With PBEsol, we obtain for a neutral H monovacancy (site 1 of 3) in tetragonal H6 Mg2 Sr1 (P4/mmm, No. 123) (supercell of 72 atoms) a net spin moment of the cell of 1 μB and a largest spin moment on one atom of 0.024 μB.
Calculations on orthorhombic ordered Ga₀.₂Al₀.₈P₀.₂Sb₀.₈ (Imm2, No. 44) with HSE06 yield a calculated smallest direct gap of 1.145 eV.
With rVV10, we obtain for Ga2TeSe4 (C2/m) a hole mass (harmonic mean over directions) of 0.461 m_e, a shear modulus (Hill average) of 13.72 GPa, a Young's modulus (Hill average) of 34.39 GPa, a highest zone-centre vibration of the computed cell of 275.6 cm⁻¹ and a Poisson's ratio (Hill average) of 0.253.
Calculations on monoclinic Al4 As4 Ga1 In1 Sb2 (Cm, No. 8) with HSE06 yield a density of 4.483 g/cm³, a mean distance to the nearest neighbour of 2.505 Å, a lattice constant a of 21.70 Å, a lattice constant b of 4.179 Å, a lattice constant c of 7.240 Å and a β of the conventional cell of 109.4 °.
Calculations on a (112̄0)-cut slab of ordered InP₀.₇₅Sb₀.₂₅ (~11 Å thick ({110} of the parent cubic lattice)) with r²SCAN yield an electron affinity of 3.97 eV.
With MS0, we obtain for a substitutional As impurity at the Ni site in CuAl2-type Ta₂Ni (1 out of 8) (remark: doubtful: it includes the strain energy of another functional's geometry) a substitution energy of -0.94 eV.
With PBEsol, we obtain for the (101) surface of tetragonal Sn3 Y5 (I4/mcm, No. 140) (8.1 Å thick layer) a density of states within about 0.2 eV of the Fermi level of 1.159 states/eV per atom.
With r²SCAN+rVV10, we obtain for the (010) surface of σ-nickel(II) pyrophosphate (9.8 Å thick layer) (remark: not the ground state) a surface energy of 0.93 J/m².
With r²SCAN, we obtain for monoclinic Al3 Ga1 In2 P6 (Cm, No. 8) an energy of mixing from InGa2P3 and InAl2P3 in the C2/m structure of -4.393 meV/atom.
Calculations on a neutral N monovacancy (site 3 of 4) in trigonal As1 B3 N2 (P3m1, No. 156) (supercell size: 48 atoms, reference: pure elements) with PET-OMat-S (machine-learned potential) yield a formation energy of 5.63 eV.
Calculations on the (110) surface of orthorhombic Ge2 Sn1 (Imma, No. 74) (H-passivated thin film, t = 9.9 Å) with r²SCAN yield an ionization energy of 4.77 eV.
Calculations on the (101̄1) surface of trigonal Be2 Mg1 N2 (P3̄m1, No. 164) (6.8 Å thick layer) with HISS yield a calculated band gap of 4.20 eV.
Calculations on a substitutional Al impurity at the Sn site (site 2 of 2) in monoclinic Ag1 As3 Sn2 (Cc, No. 9) (1 out of 12) with r²SCAN yield a calculated gap between filled and empty levels of 0.000 eV.
With PBEsol, we obtain for cubic ordered NpAs₀.₂₅P₀.₇₅ (Im3̄m, No. 229) a formation energy of -0.49 eV per atom.
With HSE06, we obtain for the (010) surface of orthorhombic Ca1 Mg2 Rh1 (Pnma, No. 62) (11.7 Å thick layer) a calculated band gap of 0.00 eV.
Calculations on orthorhombic Co6 Fe5 Ga1 (Immm, No. 71) with PBEsol yield a bulk modulus of 213 GPa.